Computed values

* an isolated pair of neutral Sn and Tl atoms, lowest electronic state found, spin-unrestricted: scalar-relativistic Hartree-Fock (remark: unlike r2SCAN's) number of unpaired electrons (nα − nβ) at r = 0.6 Å 3, number of unpaired electrons (nα − nβ) at r = 2 Å 3
* isolated P⁰–Cs⁰ atom pair, unrestricted formalism, lowest electronic state obtained: scalar-relativistic LDA (remark: unlike r2SCAN's) number of unpaired electrons (nα − nβ) at r = 0.25 Å 2, number of unpaired electrons (nα − nβ) at r = 1 Å 0.00, number of unpaired electrons (nα − nβ) at r = 2.4 Å 0.00
* isolated C⁰–Sb⁰ atom pair, unrestricted formalism, lowest electronic state obtained: scalar-relativistic r2SCAN number of unpaired electrons (nα − nβ) at r = 1.1 Å 1, number of unpaired electrons (nα − nβ) at r = 1.2 Å 1, number of unpaired electrons (nα − nβ) at r = 1.3 Å 1, number of unpaired electrons (nα − nβ) at r = 1.4 Å 1, number of unpaired electrons (nα − nβ) at r = 1.5 Å 1, number of unpaired electrons (nα − nβ) at r = 1.6 Å 1
* a free neutral Sr atom, lowest spin-unrestricted state found: scalar-relativistic r2SCAN net number of unpaired spins 0.00, highest occupied orbital energy -3.58 eV
* isolated He⁰–Nb⁰ atom pair, unrestricted formalism, lowest electronic state obtained: scalar-relativistic CCSD(T) (remark: unlike r2SCAN's) number of unpaired electrons (nα − nβ) at r = 0.5 Å 1, number of unpaired electrons (nα − nβ) at r = 0.6 Å 1, number of unpaired electrons (nα − nβ) at r = 0.7 Å 1, number of unpaired electrons (nα − nβ) at r = 0.8 Å 1, number of unpaired electrons (nα − nβ) at r = 0.9 Å 1, number of unpaired electrons (nα − nβ) at r = 1 Å 3
* an isolated pair of neutral F and Os atoms, lowest electronic state found, spin-unrestricted: scalar-relativistic Hartree-Fock (remark: unlike r2SCAN's) number of unpaired electrons (nα − nβ) at r = 1.3 Å 3
* an isolated pair of neutral Co and Ba atoms, lowest electronic state found, spin-unrestricted: scalar-relativistic r2SCAN (remark: spin-contaminated, so the true ground state's may differ) number of unpaired electrons (nα − nβ) at r = 0.45 Å 1, number of unpaired electrons (nα − nβ) at r = 2.2 Å 1
* isolated C⁰–Pd⁰ atom pair, unrestricted formalism, lowest electronic state obtained: scalar-relativistic LDA (remark: unlike r2SCAN's) number of unpaired electrons (nα − nβ) at r = 0.6 Å 0.00
* isolated Si⁰–Pb⁰ atom pair, unrestricted formalism, lowest electronic state obtained: scalar-relativistic r2SCAN number of unpaired electrons (nα − nβ) at r = 0.25 Å 2, number of unpaired electrons (nα − nβ) at r = 0.3 Å 0.00, number of unpaired electrons (nα − nβ) at r = 0.35 Å 2, number of unpaired electrons (nα − nβ) at r = 0.4 Å 2, number of unpaired electrons (nα − nβ) at r = 0.45 Å 2, number of unpaired electrons (nα − nβ) at r = 0.5 Å 2
* an isolated pair of neutral Ar and Rb atoms, lowest electronic state found, spin-unrestricted: scalar-relativistic r2SCAN number of unpaired electrons (nα − nβ) at r = 3.25 Å 1, number of unpaired electrons (nα − nβ) at r = 3.5 Å 1
* isolated Cr⁰–Au⁰ atom pair, unrestricted formalism, lowest electronic state obtained: scalar-relativistic r2SCAN number of unpaired electrons (nα − nβ) at r = 1.3 Å 3, number of unpaired electrons (nα − nβ) at r = 1.4 Å 5, number of unpaired electrons (nα − nβ) at r = 1.5 Å 5, number of unpaired electrons (nα − nβ) at r = 1.6 Å 5, number of unpaired electrons (nα − nβ) at r = 1.8 Å 5, number of unpaired electrons (nα − nβ) at r = 2 Å 5
* isolated N⁰–Ti⁰ atom pair, unrestricted formalism, lowest electronic state obtained: scalar-relativistic MP2 (remark: unlike r2SCAN's) number of unpaired electrons (nα − nβ) at r = 0.45 Å 1, number of unpaired electrons (nα − nβ) at r = 0.8 Å 1
* isolated Mn⁰–In⁰ atom pair, unrestricted formalism, lowest electronic state obtained: scalar-relativistic r2SCAN number of unpaired electrons (nα − nβ) at r = 0.3 Å 2, number of unpaired electrons (nα − nβ) at r = 0.35 Å 0.00, number of unpaired electrons (nα − nβ) at r = 0.4 Å 0.00, number of unpaired electrons (nα − nβ) at r = 0.5 Å 0.00, number of unpaired electrons (nα − nβ) at r = 0.6 Å 0.00, number of unpaired electrons (nα − nβ) at r = 0.7 Å 0.00
* isolated Sn⁰–Au⁰ atom pair, unrestricted formalism, lowest electronic state obtained: scalar-relativistic r2SCAN (remark: spin-contaminated, so the true ground state's may differ) number of unpaired electrons (nα − nβ) at r = 0.6 Å 1
* an isolated pair of neutral Te atoms, lowest electronic state found, spin-unrestricted: scalar-relativistic r2SCAN number of unpaired electrons (nα − nβ) at r = 1.4 Å 2, number of unpaired electrons (nα − nβ) at r = 1.5 Å 2, number of unpaired electrons (nα − nβ) at r = 1.6 Å 2, number of unpaired electrons (nα − nβ) at r = 1.8 Å 2, number of unpaired electrons (nα − nβ) at r = 2 Å 2, number of unpaired electrons (nα − nβ) at r = 2.2 Å 2
* isolated H⁰–Au⁰ atom pair, unrestricted formalism, lowest electronic state obtained: scalar-relativistic r2SCAN number of unpaired electrons (nα − nβ) at r = 0.7 Å 0.00, number of unpaired electrons (nα − nβ) at r = 0.8 Å 0.00, number of unpaired electrons (nα − nβ) at r = 0.9 Å 0.00, number of unpaired electrons (nα − nβ) at r = 1 Å 0.00, number of unpaired electrons (nα − nβ) at r = 1.1 Å 0.00, number of unpaired electrons (nα − nβ) at r = 1.2 Å 0.00
* isolated He⁰–Ta⁰ atom pair, unrestricted formalism, lowest electronic state obtained: scalar-relativistic r2SCAN number of unpaired electrons (nα − nβ) at r = 0.1 Å 5, number of unpaired electrons (nα − nβ) at r = 0.125 Å 5, number of unpaired electrons (nα − nβ) at r = 0.15 Å 5, number of unpaired electrons (nα − nβ) at r = 0.2 Å 5, number of unpaired electrons (nα − nβ) at r = 0.25 Å 5, number of unpaired electrons (nα − nβ) at r = 0.3 Å 5
* an isolated pair of neutral Cu and Os atoms, lowest electronic state found, spin-unrestricted: scalar-relativistic MP2 (remark: less sure, as one determinant describes the pair poorly; unlike r2SCAN's) number of unpaired electrons (nα − nβ) at r = 1.6 Å 5
* isolated N⁰–Bi⁰ atom pair, unrestricted formalism, lowest electronic state obtained: scalar-relativistic MP2 (remark: unlike r2SCAN's) number of unpaired electrons (nα − nβ) at r = 0.4 Å 0.00, number of unpaired electrons (nα − nβ) at r = 0.45 Å 0.00, number of unpaired electrons (nα − nβ) at r = 0.5 Å 0.00
* isolated Fe⁰–Ba⁰ atom pair, unrestricted formalism, lowest electronic state obtained: scalar-relativistic Hartree-Fock (remark: unlike r2SCAN's) number of unpaired electrons (nα − nβ) at r = 1.8 Å 4, number of unpaired electrons (nα − nβ) at r = 2 Å 4
* an isolated pair of neutral Sr and W atoms, lowest electronic state found, spin-unrestricted: scalar-relativistic ωB97M-V (remark: unlike r2SCAN's) number of unpaired electrons (nα − nβ) at r = 1.5 Å 2, number of unpaired electrons (nα − nβ) at r = 1.6 Å 2, number of unpaired electrons (nα − nβ) at r = 1.8 Å 2, number of unpaired electrons (nα − nβ) at r = 2 Å 2, number of unpaired electrons (nα − nβ) at r = 2.4 Å 6
* isolated Ti⁰–La⁰ atom pair, unrestricted formalism, lowest electronic state obtained: scalar-relativistic Hartree-Fock (remark: unlike r2SCAN's) number of unpaired electrons (nα − nβ) at r = 0.45 Å 1, number of unpaired electrons (nα − nβ) at r = 1.3 Å 5, number of unpaired electrons (nα − nβ) at r = 1.4 Å 5, number of unpaired electrons (nα − nβ) at r = 1.5 Å 5, number of unpaired electrons (nα − nβ) at r = 1.6 Å 5, number of unpaired electrons (nα − nβ) at r = 2 Å 7
* an isolated pair of neutral V and Y atoms, lowest electronic state found, spin-unrestricted: scalar-relativistic MP2 (remark: unlike r2SCAN's) number of unpaired electrons (nα − nβ) at r = 0.45 Å 2, number of unpaired electrons (nα − nβ) at r = 1.2 Å 2, number of unpaired electrons (nα − nβ) at r = 1.3 Å 2, number of unpaired electrons (nα − nβ) at r = 2 Å 6, number of unpaired electrons (nα − nβ) at r = 2.2 Å 6
* an isolated pair of neutral Si and Kr atoms, lowest electronic state found, spin-unrestricted: scalar-relativistic r2SCAN number of unpaired electrons (nα − nβ) at r = 1.2 Å 2, number of unpaired electrons (nα − nβ) at r = 1.3 Å 2, number of unpaired electrons (nα − nβ) at r = 1.4 Å 2, number of unpaired electrons (nα − nβ) at r = 1.5 Å 2, number of unpaired electrons (nα − nβ) at r = 1.6 Å 2, number of unpaired electrons (nα − nβ) at r = 1.8 Å 2